DFT results

Sr4MgS5 (space group I4/mmm) by PET-MAD-S 1.6 (machine-learned potential) → C44 28.76 GPa, Voigt-Reuss-Hill Poisson ratio ν_VRH 0.230, aggregate compressional wave velocity VP 5.441 km s⁻¹, polycrystalline transverse sound velocity 3.221 km s⁻¹, elastic Debye temperature θD 359.0 K
Cd4Mo (space group Im-3m, no. 229) by GGA-PBEsol → C44 31.20 GPa, largest atomic spin magnetic moment 1.624 μ_B, Voigt-Reuss-Hill Poisson ratio ν_VRH 0.326, aggregate compressional wave velocity VP 3.388 km s⁻¹, polycrystalline transverse sound velocity 1.722 km s⁻¹, elastic Debye temperature θD 194.5 K
BaCuNiSi (space group P63mc, no. 186) by PET-OMat-S (machine-learned potential) → C44 12.05 GPa, Voigt-Reuss-Hill Poisson ratio ν_VRH 0.313, aggregate compressional wave velocity VP 4.195 km s⁻¹, polycrystalline transverse sound velocity 2.189 km s⁻¹, elastic Debye temperature θD 265.1 K
SrLaCu2P2 (space group P-3m1) by PET-OMAD-S (machine-learned potential) → C44 51.69 GPa, Voigt-Reuss-Hill Poisson ratio ν_VRH 0.242, aggregate compressional wave velocity VP 5.002 km s⁻¹, polycrystalline transverse sound velocity 2.918 km s⁻¹, elastic Debye temperature θD 356.7 K
ordered Sn0.4375Si0.5625 (space group R3m, no. 160) by PET-OMAD-S (machine-learned potential) → C44 20.15 GPa, Voigt-Reuss-Hill Poisson ratio ν_VRH 0.320, empirical Vickers hardness estimate 3.658 GPa, aggregate compressional wave velocity VP 4.580 km s⁻¹, polycrystalline transverse sound velocity 2.357 km s⁻¹, elastic Debye temperature θD 265.9 K
AlGaTi (space group P-6m2, no. 187) by PET-OMAD-S (machine-learned potential) → C44 72.83 GPa, Voigt-Reuss-Hill Poisson ratio ν_VRH 0.287, aggregate compressional wave velocity VP 5.907 km s⁻¹, polycrystalline transverse sound velocity 3.227 km s⁻¹, elastic Debye temperature θD 430.2 K
Sc5Co4Cu (space group P4/mmm) by PET-OMat-S (machine-learned potential) → C44 50.55 GPa, Voigt-Reuss-Hill Poisson ratio ν_VRH 0.298, aggregate compressional wave velocity VP 5.563 km s⁻¹, polycrystalline transverse sound velocity 2.985 km s⁻¹, elastic Debye temperature θD 396.9 K
AuBiPb (space group P3m1, no. 156) by PET-OMat-S (machine-learned potential) → C44 2.47 GPa, Voigt-Reuss-Hill Poisson ratio ν_VRH 0.419, aggregate compressional wave velocity VP 1.759 km s⁻¹, polycrystalline transverse sound velocity 0.658 km s⁻¹, elastic Debye temperature θD 71.11 K
chalcopyrite AgSe2Tl by PET-OMAD-S (machine-learned potential) → C44 20.89 GPa, Voigt-Reuss-Hill Poisson ratio ν_VRH 0.366, aggregate compressional wave velocity VP 3.112 km s⁻¹, polycrystalline transverse sound velocity 1.431 km s⁻¹, elastic Debye temperature θD 157.4 K
NbCoRuSi2 (space group I-4m2) by PET-OMat-S (machine-learned potential) → C44 75.44 GPa, Voigt-Reuss-Hill Poisson ratio ν_VRH 0.309, aggregate compressional wave velocity VP 6.585 km s⁻¹, polycrystalline transverse sound velocity 3.462 km s⁻¹, elastic Debye temperature θD 477.8 K
KAgHfF6 (space group P312) by PET-MAD-S 1.6 (machine-learned potential) → C44 13.18 GPa, Voigt-Reuss-Hill Poisson ratio ν_VRH 0.345, aggregate compressional wave velocity VP 2.821 km s⁻¹, polycrystalline transverse sound velocity 1.373 km s⁻¹, elastic Debye temperature θD 174.2 K
ordered Mg0.5Hg0.5O (space group R-3m, no. 166) by DFT-LDA → C44 -13.38 GPa